DFT (PBEsol) run on Au2Ni4Pt [Cmmm] finished: mass density = 14.60 g/cm^3, mean nearest-neighbour (NN) spacing = 2.531 Å, length of lattice vector a = 3.446 Å, b lattice parameter = 20.39 Å, cell parameter along the c axis = 2.667 Å, average distance from the Ni site to the atoms in its nearest-neighbour shell = 2.574 Å
r²SCAN+rVV10 run on Pt2S4Se2Zr [P3m1] finished: mass density = 6.785 g/cm^3, mean nearest-neighbour (NN) spacing = 2.480 Å, length of lattice vector a = 3.634 Å, cell parameter along the c axis = 16.43 Å, average distance from the Zr site to its 6 nearest neighbors = 2.610 Å
DFT (r2SCAN) run on Cr2Ru [P-3m1] (remark: doubtful) finished: mass density = 8.588 g/cm^3, mean nearest-neighbour (NN) spacing = 2.558 Å, length of lattice vector a = 4.218 Å, cell parameter along the c axis = 5.146 Å, average distance from the Cr site to the atoms in its nearest-neighbour shell = 2.680 Å
DFT (r2SCAN) run on NbRuAl [Amm2] finished: mass density = 7.895 g/cm^3, mean nearest-neighbour (NN) spacing = 2.612 Å, length of lattice vector a = 8.081 Å, b lattice parameter = 5.230 Å, cell parameter along the c axis = 8.795 Å, average distance from the Nb site to the atoms in its nearest-neighbour shell = 3.002 Å
DFT (r2SCAN) run on CrMo7 [P4/mmm] finished: mass density = 9.882 g/cm^3, mean nearest-neighbour (NN) spacing = 2.696 Å, length of lattice vector a = 4.412 Å, cell parameter along the c axis = 6.248 Å, average distance from the Cr site to its 8 nearest neighbors = 2.688 Å
DFT (PBEsol) run on As2Ba2Os [I4/mmm] finished: mass density = 6.708 g/cm^3, mean nearest-neighbour (NN) spacing = 2.673 Å, length of lattice vector a = 4.581 Å, cell parameter along the c axis = 14.50 Å, average distance from the As site to the atoms in its nearest-neighbour shell = 2.308 Å
DFT (r2SCAN) run on MoTi3 [I4/mmm] finished: mass density = 6.048 g/cm^3, mean nearest-neighbour (NN) spacing = 2.669 Å, length of lattice vector a = 3.774 Å, cell parameter along the c axis = 9.234 Å, minimum distance from Mo to any other atom = 2.669 Å
r²SCAN+D3(BJ) run on S2Se2VZr [P-6m2] finished: mass density = 4.726 g/cm^3, mean nearest-neighbour (NN) spacing = 2.547 Å, length of lattice vector a = 3.466 Å, cell parameter along the c axis = 12.30 Å, average distance from the Zr site to its 6 nearest neighbors = 2.648 Å
DFT (r2SCAN) run on ordered Hf0.25Zr0.75Si2 [Pm] finished: mass density = 5.640 g/cm^3, mean nearest-neighbour (NN) spacing = 2.566 Å
DFT (r2SCAN) run on Zr4RuSi4 [C2/m] finished: mass density = 6.221 g/cm^3, mean nearest-neighbour (NN) spacing = 2.558 Å, length of lattice vector a = 9.875 Å, b lattice parameter = 3.811 Å, cell parameter along the c axis = 8.694 Å, β angle of the conventional unit cell = 109.3 deg
DFT (r2SCAN) run on silicon-III, +1.2% axial strain in the [001] direction finished: mass density = 2.520 g/cm^3, mean nearest-neighbour (NN) spacing = 2.321 Å, min. Si–1NN distance = 2.321 Å, first-shell Si bond distance (max.) = 2.408 Å, strain averaged over the two transverse directions = -0.201 % [measured: Si (Si-III (gamma), cubic, Ia-3): density = 2.559 g/cm³ (metastable, after pressure release)]
DFT (r2SCAN) run on rubidium calcium fluoride [Pm-3m] finished: mass density = 3.418 g/cm^3, mean nearest-neighbour (NN) spacing = 2.414 Å, length of lattice vector a = 4.459 Å, average distance from the Ca site to its 6 nearest neighbors = 2.230 Å [measured: density = 3.429 g/cm³ (cubic perovskite, 298 K, X-ray density), a = 4.45 Å (cubic perovskite)]